Computed values

We ran CCSD(T)//PBE0-D3(BJ) on the gas-phase reaction SnBr4 + H2O → SnBr3(OH) + HBr (remark: not checked against measurements) and found that its ΔH(298 K) of reaction is 71.1 kJ mol⁻¹.
We ran PW6B95-D3(BJ)//ωB97X-D3(BJ) on the gas-phase abstraction Ru(chd)(CO)3 + H → Ru(cyclo[CH2CHCHCHCHCH])(CO)3 + H2 (chd: 1,3-cyclohexadiene) (remark: the same calculation in ωB97M-V missed its lab check on transition metals' reaction enthalpies) and found that its molar reaction enthalpy ΔrH at T = 298 K is -76.1 kJ mol⁻¹.
We ran ωB97M-V//PBE0-D3(BJ) on the gas-phase reaction TiEt4 + H2O → TiEt3(OH) + C2H6 (remark: not checked against measurements) and found that its ΔH(298 K) of reaction is -182.5 kJ mol⁻¹, its free energy change ΔG for the reaction at 298 K, 1 bar is -182 kJ mol⁻¹, its free energy change ΔG for the reaction at 500 K, 1 bar is -182 kJ mol⁻¹ and its free energy change ΔG for the reaction at 700 K, 1 bar is -183 kJ mol⁻¹.
When the gas-phase reaction Co(MeCp)(CO)2 + NH3 → Co(NH2)(CO)2 + MeCpH is calculated with ωB97M(2)//PBE0-D3(BJ) (remark: not checked against measurements; far from the other functionals; a ground state's spin is unsure), the ΔH(298 K) of reaction is 369.5 kJ mol⁻¹.
When the gas-phase reaction Ir(EtCp)(CO)2 → Ir(CO)2 + EtCp is calculated with ωB97M-V//PBE0-D3(BJ) (remark: not checked against measurements; spin-orbit coupling is treated only roughly), the enthalpy change for the reaction at 298 K is 381.6 kJ mol⁻¹.
When the gas-phase reaction Co(iPr-amd)2 → Co(iPr-amd)(CH3) + CH3CH(CH3)NC(CH3)NCHCH3 (iPr-amd: N,N'-diisopropylacetamidinate) is calculated with optB88-vdW//PBE0-D3(BJ) (remark: not checked against measurements), the enthalpy change for the reaction at 298 K is 229.7 kJ mol⁻¹.
When the gas-phase reaction MoOI2 → MoOI + I is calculated with rev-vdW-DF2//PBE0-D3(BJ) (remark: not checked against measurements), the enthalpy change for the reaction at 298 K is 314.3 kJ mol⁻¹.
When the gas-phase reaction AlH2(iPr-amd) → AlH2(CH3) + CH3CH(CH3)NC(CH3)NCHCH3 (iPr-amd: N,N'-diisopropylacetamidinate) is calculated with rev-vdW-DF2//PBE0-D3(BJ) (remark: the same calculation in ωB97M-V missed its lab check), the enthalpy change for the reaction at 298 K is 259.8 kJ mol⁻¹.
We ran ωB97M(2)//PBE0-D3(BJ) on the gas-phase reaction Si(NHiPr)(OMe)3 → Si(NH2)(OMe)3 + propene (remark: not checked against measurements) and found that its ΔH(298 K) of reaction is 70.5 kJ mol⁻¹.
We ran ωB97M(2)//PBE0-D3(BJ) on the gas-phase reaction Ni(MeCp)2 + HF → Ni(MeCp)F + MeCpH (remark: not checked against measurements) and found that its ΔH(298 K) of reaction is 91.6 kJ mol⁻¹.
When the gas-phase reaction Ir(EtCp)(cod) → Ir(cod) + EtCp (cod: 1,5-cyclooctadiene) is calculated with RPBE//PBE0-D3(BJ) (remark: not checked against measurements), the enthalpy change for the reaction at 298 K is 358.9 kJ mol⁻¹.
When the gas-phase reaction Li(OiPr) → LiH + Me2CO is calculated with CCSD(T)//PBE0-D3(BJ) (remark: not checked against measurements), the ΔH(298 K) of reaction is 199.0 kJ mol⁻¹.
We ran r2SCAN-D4//PBE0-D3(BJ) on the gas-phase reaction Si2H6 → SiH2 + SiH4 and found that its ΔH(298 K) of reaction is 248.5 kJ mol⁻¹.
We ran ωB97M-V//PBE0-D3(BJ) on the gas-phase reaction Hf(vinyl)(NMe2)3 → HfH(NMe2)3 + C2H2 (remark: not checked against measurements) and found that its ΔH(298 K) of reaction is 179.3 kJ mol⁻¹, its free energy change ΔG for the reaction at 298 K, 1 bar is 140 kJ mol⁻¹, its free energy change ΔG for the reaction at 500 K, 1 bar is 111 kJ mol⁻¹ and its free energy change ΔG for the reaction at 700 K, 1 bar is 81 kJ mol⁻¹.
When the gas-phase reaction SiF2I2 → SiF2 + I2 is calculated with r2SCAN-D4//PBE0-D3(BJ) (remark: not checked against measurements), the enthalpy change for the reaction at 298 K is 300.2 kJ mol⁻¹.
When the gas-phase silylation TiBr4 + SiH2Cl2 → Ti(SiHCl2)Br3 + HBr is calculated with PBE0-D3(BJ)//ωB97X-D3(BJ) (remark: not checked against measurements), the molar reaction enthalpy ΔrH at T = 298 K is 150.9 kJ mol⁻¹.
We ran r2SCAN-D4//ωB97X-D3(BJ) on the silylation channel of the gas-phase MoOF₄ + SiH₄ reaction leading to MoO(SiH₃)F₃ + HF (remark: not checked against measurements) and found that its molar reaction enthalpy ΔrH at T = 298 K is 115.3 kJ mol⁻¹.
When the gas-phase reaction Si(NHiPr)(NMe2)3 → SiH(NMe2)3 + HN=CMe2 is calculated with ωB97M(2)//PBE0-D3(BJ) (remark: not checked against measurements), the ΔH(298 K) of reaction is 149.7 kJ mol⁻¹.
We ran PBE0-D3(BJ)//ωB97X-D3(BJ) on the gas-phase reaction Si(CH3)3(OCH3) + Si(OH)(OSiH3)3 → Si(OH)(CH3)3 + Si(OCH3)(OSiH3)3 (second reactant: a molecular model of a lone silanol; surface modeled: silica) (remark: not checked against measurements) and found that its molar reaction enthalpy ΔrH at T = 298 K is -1.1 kJ mol⁻¹.
We ran ωB97M-V//ωB97X-D3(BJ) on TiBr₄ + AlH₃ → TiHBr₃ + AlH₂Br (gas-phase ligand exchange) (remark: not checked against measurements) and found that its molar reaction enthalpy ΔrH at T = 298 K is 0.0 kJ mol⁻¹, its Gibbs free energy of reaction at 100 °C and 1 bar is -13.4 kJ mol⁻¹, its Gibbs free energy of reaction at 200 °C and 1 bar is -17.5 kJ mol⁻¹, its Gibbs free energy of reaction at 300 °C and 1 bar is -21.7 kJ mol⁻¹ and its Gibbs free energy of reaction at 400 °C and 1 bar is -26.0 kJ mol⁻¹.
We ran rev-vdW-DF2//PBE0-D3(BJ) on the gas-phase reaction Al(N(CH3)2)2(MeCp) → Al(N(CH3)2)2 + MeCp (remark: not checked against measurements) and found that its enthalpy change for the reaction at 298 K is 282.0 kJ mol⁻¹.
We ran CCSD(T)//PBE0-D3(BJ) on the gas-phase reaction NbH5 + H2O → NbH4(OH) + H2 (remark: not checked against measurements) and found that its ΔH(298 K) of reaction is -193.5 kJ mol⁻¹.
We ran ωB97M-V//ωB97X-D3(BJ) on the gas-phase reaction HfCl4 + Si(NH2)(OSiH3)3 → Hf(NHSi(OSiH3)3)Cl3 + HCl (second reactant: a molecular model of an amino group on oxide; surface modeled: silicon oxynitride) (remark: not checked against measurements; the pair has a much lower bound form, so the molecule may stay on the site instead; the new group bends back onto the metal, which a surface may not allow) and found that its molar reaction enthalpy ΔrH at T = 298 K is 21.1 kJ mol⁻¹, its Gibbs free energy of reaction at 100 °C and 1 bar is 41.5 kJ mol⁻¹, its Gibbs free energy of reaction at 200 °C and 1 bar is 47.2 kJ mol⁻¹, its Gibbs free energy of reaction at 300 °C and 1 bar is 52.8 kJ mol⁻¹ and its Gibbs free energy of reaction at 400 °C and 1 bar is 58.3 kJ mol⁻¹.
When InCl₃ + SiH₂Cl₂ → InHCl₂ + SiHCl₃ (gas-phase ligand exchange) is calculated with PW6B95-D3(BJ)//ωB97X-D3(BJ) (remark: not checked against measurements), the molar reaction enthalpy ΔrH at T = 298 K is -4.8 kJ mol⁻¹.